DFT results

DFT (r2SCAN) run on (110)-oriented C15 TaCr2 surface, terminated by a half layer of Cr over TaCr finished: average surface energy of the two slab faces = 3.53 J m-2, mean tensile surface stress averaged over in-plane directions = 3.6 N/m
DFT (r2SCAN) run on (02-21)-oriented BaGe7P12 surface (space group R-3), terminated by P over Ge and, on the other side, terminated by P over P finished: average surface energy of the two slab faces = 0.72 J m-2, mean tensile surface stress averaged over in-plane directions = 0.4 N/m
DFT (r2SCAN) run on (001)-oriented ordered Mg0.5Hg0.5SiAs2 surface (space group I-4), terminated by a half layer of As over HgSi and, on the other side, terminated by a half layer of As over MgSi finished: average surface energy of the two slab faces = 0.87 J m-2, occupied surface-state energy relative to the VBM = 0.23 eV, empty surface state depth below EC = 0.13 eV, mean tensile surface stress averaged over in-plane directions = 1.2 N/m
DFT (r2SCAN) run on A-site-ordered perovskite YCu3Mn4O12 (space group Im-3), (110) surface, ending in 2 O over O finished: average surface energy of the two slab faces = 1.48 J m-2, mean tensile surface stress averaged over in-plane directions = 2.6 N/m
DFT (r2SCAN) run on (100)-oriented YNiC2 surface (space group Amm2), terminated by NiC2 over Y and, on the other side, terminated by Y over NiC2 finished: average surface energy of the two slab faces = 1.89 J m-2, mean tensile surface stress averaged over in-plane directions = 0.6 N/m
DFT (r2SCAN) run on (011)-oriented LaYNiPd surface (space group Amm2), terminated by a half layer of Y over La and, on the other side, terminated by a half layer of Y over Pd finished: average surface energy of the two slab faces = 1.22 J m-2, mean tensile surface stress averaged over in-plane directions = 1.4 N/m
DFT (r2SCAN) run on (100)-oriented MgPd2Cu surface (space group Fm-3m), terminated by 2 Pd over MgCu and, on the other side, terminated by MgCu over 2 Pd finished: average surface energy of the two slab faces = 1.67 J m-2, mean tensile surface stress averaged over in-plane directions = 1.4 N/m
DFT (r2SCAN) run on TiV7O12 (space group P1), (001) surface, ending in 2 O over 2 V finished: average surface energy of the two slab faces = 1.44 J m-2, mean tensile surface stress averaged over in-plane directions = 0.9 N/m
DFT (r2SCAN) run on (10-11)-oriented Zr2GaC surface (space group R-3m), terminated by Ga over Zr and, on the other side, terminated by Zr over C finished: average surface energy of the two slab faces = 2.12 J m-2, mean tensile surface stress averaged over in-plane directions = 0.7 N/m
DFT (r2SCAN) run on (001)-oriented Ba2PdGa10 surface (space group I4/mmm), terminated by Ga over 2 Ga and Ga and, on the other side, terminated by Ba over Ga finished: average surface energy of the two slab faces = 0.99 J m-2, mean tensile surface stress averaged over in-plane directions = 0.6 N/m
DFT (r2SCAN) run on (100)-oriented Sr11In3Ga4 surface (space group Fm-3m), terminated by 4 Sr over 4 Sr and 4 Ga and, on the other side, terminated by Sr6In4 over 4 Sr finished: average surface energy of the two slab faces = 0.53 J m-2, mean tensile surface stress averaged over in-plane directions = 0.5 N/m
DFT (r2SCAN) run on (010)-oriented CuV6O15 surface (space group P-1), terminated by a half layer of O over Cu finished: average surface energy of the two slab faces = 0.45 J m-2, mean tensile surface stress averaged over in-plane directions = -0.1 N/m
r2SCAN+rVV10 run on (001)-oriented BaPd2SnBi surface (space group P21/m), terminated by Pd over 2 Bi and, on the other side, terminated by Ba over Sn finished: average surface energy of the two slab faces = 1.04 J m-2, mean tensile surface stress averaged over in-plane directions = 0.1 N/m
DFT (r2SCAN) run on (101)-oriented YPd5Ga2 surface (space group I4/mmm), terminated by Pd over Pd and Ga and, on the other side, terminated by Pd over Ga, Pd and Y finished: average surface energy of the two slab faces = 1.47 J m-2, mean tensile surface stress averaged over in-plane directions = 1.7 N/m
DFT (r2SCAN) run on cubic Laves phase LaAl2 (space group Fd-3m), (100) surface, ending in 2 Al over La and, on the other side, ending in La over 2 Al finished: average surface energy of the two slab faces = 1.32 J m-2, mean tensile surface stress averaged over in-plane directions = 1.0 N/m
r2SCAN+rVV10 run on pilsenite (Bi4Te3), (0001)-oriented surface, terminated by Te over Bi and, on the other side, terminated by Bi over Bi finished: average surface energy of the two slab faces = 0.21 J m-2, mean tensile surface stress averaged over in-plane directions = 0.7 N/m